Sc₂NiZn (space group Cmmm, orthorhombic); vdW-DF-cx; electronic density of states near the Fermi level (within about 0.4 eV): 0.708 states/eV per atom
HfSeH₂ (space group R3m, rhombohedral); BLYP (remark: doubtful); static relative permittivity: 44.9
NaHgSbSe₄ (space group I4̄, tetragonal), same cell size and shape as NaHgSbS₄; hybrid DFT (HSE06); computed E_gap: 1.98 eV
BaScCu₂Si₂ (space group P3̄m1, trigonal); DFT (r2SCAN); room-temperature resistivity: 29.8 uOhm cm
LiHfPtAl (space group F4̄3m, cubic); DFT (PBEsol); static relative permittivity: 24.4
HfAu₂Zn (space group P4/mmm, tetragonal); DFT (r2SCAN) (remark: doubtful); Drude plasma energy ħω_p along the c axis: 5.476 eV
Mo2CoB2 (space group Immm), +1% biaxial strain in the (001) plane; DFT (PBEsol) (remark: without LO-TO splitting); highest Γ-point phonon frequency: 621 cm^-1
KHg₂GaTe₄ (space group I4̄2m, tetragonal); DFT (r2SCAN); lowest ω_opt(Γ) (< 0 if imaginary): -30.46 cm^-1
Sc₂TiCu₃ (space group Cmmm, orthorhombic); hybrid DFT (HSE06); computed E_gap: 0.00 eV
PbSc2RuO6 (space group R3), -1% biaxial strain in the (0001) plane; SevenNet-l3i5 (machine-learned potential); lowest ω_opt(Γ) (< 0 if imaginary): 86.31 cm^-1
PtPdAgIn (space group Cmm2, orthorhombic); DFT (PBEsol); cell length a: 4.242 angstrom; lattice parameter b: 4.251 angstrom; cell length c: 7.253 angstrom; calculated density: 13.31 g/cc; average nearest-neighbor distance: 2.775 angstrom; average distance from In to its 12 nearest neighbors: 2.849 angstrom
Zr₂PtAl₃ (space group Cmmm, orthorhombic); TM; volume per atom: 17.3 A^3/atom